First-principles data

When FePtPd2 (P3m1) (at the lattice parameters of FeCoPd2) is calculated with PBEsol+DMFT, the calculated band gap is 0.00 eV. When Ga8Se5S3 (P3m1) (at 0.5 GPa) is calculated with rVV10, the calculated band gap is 0.49 eV. When Ti5Pb (Cmmm) is calculated with DFT-PBEsol, the calculated band gap is 0.00 eV. When TiNi2In (P4/mmm) is calculated with BEEF-vdW, the calculated band gap is 0.00 eV. We ran hybrid DFT (HSE06) on B2 PdIn and found that its calculated band gap is 0.00 eV. In the lab, it shows a band gap of 0 eV (B2, a metal, no gap). When SrCaPt4Sb4 (P4mm) is calculated with DFT (r2SCAN), the calculated band gap is 0.00 eV. We ran DFT (r2SCAN) on BeSn2ZnTe4 (C2/m) (-2% isotropic strain within the (001) plane) and found that its calculated band gap is 0.00 eV. When CsRbCdNiF6 (F-43m) (ferromagnetically ordered) is calculated with HISS, the calculated band gap is 6.60 eV. We ran hybrid DFT (HSE06) on Ti6FeGa2 (P-62m) and found that its calculated band gap is 0.00 eV. We ran hybrid DFT (HSE06) on Sc2VAsO8 (I-4) (+2% [001] uniaxial strain) and found that its calculated band gap is 4.30 eV. When SnI2 (Pnma) is calculated with hybrid DFT (HSE06), the calculated band gap is 2.64 eV. Measurements on SnI2 (C2/m) find a band gap of 2.4 eV. We ran HSE06+D3 on La2PbI2 (R-3m) and found that its calculated band gap is 0.64 eV. When Y6HgIn5 (Cmmm) is calculated with MS1, the calculated band gap is 0.00 eV. We ran hybrid DFT (HSE06) on K2Au2SnTe4 (C222) and found that its calculated band gap is 0.73 eV. We ran hybrid DFT (HSE06) on RbScHf2O6 (P4/mmm) (at the lattice parameters of RbAlHf2O6) and found that its calculated band gap is 2.93 eV. We ran optB86b-vdW on V4WC4P (R-3m) and found that its calculated band gap is 0.00 eV.